Computed values

Within DFT-r2SCAN, LiCaP (space group Pnma) is found to have a crystallographic density D_x of 2.27 g/cm3, a decomposition energy (negative if stable) of -80 meV atom⁻¹ and an atomization energy per atom of 3.55 eV/atom. LiGdBr (space group P-3m1) was studied in r²SCAN+rVV10, where its crystallographic density D_x equals 4.82 g/cm3, its decomposition energy (negative if stable) equals 288 meV atom⁻¹, its atomization energy per atom equals 3.33 eV/atom and its DOS at E_F equals 0.04 per eV per atom. Within r²SCAN+U+rVV10, BaSr2Y2Cu2PtO10 (space group Cm) is found to have a crystallographic density D_x of 6.60 g/cm3 and a decomposition energy (negative if stable) of 13 meV atom⁻¹. Within DFT-r2SCAN, HfVTc (space group Imma) is found to have a crystallographic density D_x of 11.06 g/cm3, a decomposition energy (negative if stable) of -24 meV atom⁻¹, an atomization energy per atom of 6.17 eV/atom and a DOS at E_F of 0.53 per eV per atom. Ba2AuBi (space group Fm-3m) was studied in DFT-r2SCAN, where its crystallographic density D_x equals 7.76 g/cm3, its decomposition energy (negative if stable) equals 25 meV atom⁻¹ and its atomization energy per atom equals 3.47 eV/atom. Cu₂CdSiTe₂Se₂ (space group Fmm2) was studied in DFT-r2SCAN, where its crystallographic density D_x equals 5.63 g/cm3, its decomposition energy (negative if stable) equals 33 meV atom⁻¹ and its atomization energy per atom equals 3.22 eV/atom. Zn₂TeO₅ (space group Cmcm) was studied in DFT-r2SCAN, where its crystallographic density D_x equals 5.70 g/cm3, its decomposition energy (negative if stable) equals 46 meV atom⁻¹ and its atomization energy per atom equals 3.77 eV/atom. Within DFT-r2SCAN, Hf₂TiO₆ (space group P4₂/mnm) is found to have a crystallographic density D_x of 7.82 g/cm3, a decomposition energy (negative if stable) of 50 meV atom⁻¹ and an atomization energy per atom of 7.42 eV/atom. Within r²SCAN+U, MgMn₅O₈ (space group I-4m2) is found to have a crystallographic density D_x of 4.55 g/cm3 and a decomposition energy (negative if stable) of 2 meV atom⁻¹. Within DFT-r2SCAN, SrMg2O3 (space group Cmc21) is found to have a crystallographic density D_x of 3.57 g/cm3 and an atomization energy per atom of 5.14 eV/atom. Within r²SCAN+U, Ba₅Ti₄MoO₁₅ (space group Cmmm) is found to have a crystallographic density D_x of 6.24 g/cm3, a decomposition energy (negative if stable) of 5 meV atom⁻¹ and a DOS at E_F of 0.03 per eV per atom. Within DFT-r2SCAN, Be2GeSiN4 (space group Pc) is found to have a crystallographic density D_x of 4.14 g/cm3, a decomposition energy (negative if stable) of 3 meV atom⁻¹ and an atomization energy per atom of 5.49 eV/atom. MgV₂O₅ (space group Cmcm) was studied in r²SCAN+U, where its crystallographic density D_x equals 3.39 g/cm3 and its decomposition energy (negative if stable) equals 20 meV atom⁻¹. Within DFT-r2SCAN, silver hexafluorophosphate (space group Fm-3m) is found to have a crystallographic density D_x of 3.11 g/cm3, a decomposition energy (negative if stable) of 34 meV atom⁻¹ and an atomization energy per atom of 3.86 eV/atom. GePN₃ (space group Cc) was studied in DFT-r2SCAN, where its crystallographic density D_x equals 4.03 g/cm3, its decomposition energy (negative if stable) equals 28 meV atom⁻¹ and its atomization energy per atom equals 4.60 eV/atom. BaGaH₅ (space group Pmn2₁) was studied in DFT-r2SCAN, where its crystallographic density D_x equals 3.59 g/cm3, its decomposition energy (negative if stable) equals -4 meV atom⁻¹ and its atomization energy per atom equals 2.70 eV/atom. Within DFT-r2SCAN, Rb8Co3O8 (space group I-4) is found to have a crystallographic density D_x of 4.11 g/cm3, a decomposition energy (negative if stable) of 182 meV atom⁻¹ and an atomization energy per atom of 3.48 eV/atom. Within DFT-r2SCAN, RuTaO₄ (space group Cmmm) is found to have a crystallographic density D_x of 8.47 g/cm3, a decomposition energy (negative if stable) of 114 meV atom⁻¹, an atomization energy per atom of 6.41 eV/atom and a DOS at E_F of 0.28 per eV per atom. Ir₄CuGa₃ (space group I4/mmm) was studied in DFT-r2SCAN, where its crystallographic density D_x equals 15.96 g/cm3, its decomposition energy (negative if stable) equals 6 meV atom⁻¹, its atomization energy per atom equals 5.46 eV/atom and its DOS at E_F equals 0.29 per eV per atom. Within DFT-r2SCAN, lanthanum magnesium titanate (space group P2₁/c) (non-spin-polarized) is found to have a crystallographic density D_x of 6.06 g/cm3 and an atomization energy per atom of 6.70 eV/atom. Within DFT-r2SCAN, YMn4B4 (space group P2/c) is found to have a crystallographic density D_x of 5.90 g/cm3, a decomposition energy (negative if stable) of 78 meV atom⁻¹, an atomization energy per atom of 5.02 eV/atom and a DOS at E_F of 0.33 per eV per atom. Within DFT-r2SCAN, Li₄BeF₆ (space group Cc) is found to have a crystallographic density D_x of 2.29 g/cm3, a decomposition energy (negative if stable) of 46 meV atom⁻¹ and an atomization energy per atom of 4.62 eV/atom. Sc₂CdH₂ (space group I4/mmm) was studied in DFT-r2SCAN, where its crystallographic density D_x equals 4.87 g/cm3, its decomposition energy (negative if stable) equals -33 meV atom⁻¹, its atomization energy per atom equals 3.37 eV/atom and its DOS at E_F equals 0.28 per eV per atom. Within DFT-r2SCAN, TbPt₃Zn₂ (space group P6₃/mmc) is found to have a crystallographic density D_x of 14.30 g/cm3, a decomposition energy (negative if stable) of 18 meV atom⁻¹ and a DOS at E_F of 0.38 per eV per atom.